Simulation summary

Crystal & Symmetry & Case & Theory & Volume change [%] \\
\hline
Ga2Pt4TaSc & P-6m2 & at 6 GPa & r2SCAN meta-GGA & -2.843 \\